We ran DFT (LDA) on rhombohedral ordered AlP0.5As0.5 (space group R3m) and found that its atomic volume is 21.2 Å^3/atom.

We ran DFT-PBEsol on triclinic CaWSeO3 (space group P1) and found that its E_form is -2.08 eV/atom.

When 2H-SnS2 (space group P-3m1) (ε_[1-100] = -1%, uniaxial) is calculated with r²SCAN+D3(BJ), the calculated Eg (direct) is 2.241 eV. In the lab, unstrained SnS2 (CdI2 type (C6), P-3m1) shows a smallest direct gap of 2.88 eV (direct transition, optical absorption).

When rhombohedral graphite (C) (pressure: 4.5 GPa) is calculated with r²SCAN+rVV10, the lattice parameter a is 2.449 Å, the lattice parameter c is 9.300 Å, the D_calc is 2.478 g/cc, the nearest-neighbor distance averaged over all atoms is 1.414 Å, the shortest C–neighbor distance in the first coordination shell is 1.414 Å and the longest C bond length in the first coordination shell is 1.414 Å. Experimentally, C (graphite β, rhombohedral, R-3m) at ambient pressure has a = 2.461, c = 10.061 Å (hexagonal axes). Experimentally, C (pyrolytic graphite, P63/mmc) at ambient pressure has a density of 2.2 g/cm³ (298 K).